DFT results

1. tetragonal MnCo<sub>3</sub> in P4/mmm, -2% equibiaxial strain in (001): MACE-MPA-0 (machine-learned potential) volume 11.4 Å³/atom